Calculated properties

substitutional Ti on an Zn site near the amorphous HfO2/amorphous InGaZn4O7 interface (within non-crystalline InGaZn4O7, 2.0 Å from interface no. 1) was studied in HISS (remark: one site in one model; shallow levels aren't counted), where its charge state stable throughout the band gap of amorphous InGaZn4O7 equals 2 e.

an O vacancy near the interface of amorphous Al2O3 on amorphous InGaZn4O7 (1.9 Å into the amorphous Al2O3 from interface 1) was studied in HISS (remark: one site in one model; shallow levels aren't counted; a lower structure may be missing), where its charge state stable throughout the band gap of amorphous InGaZn4O7 equals 2 e.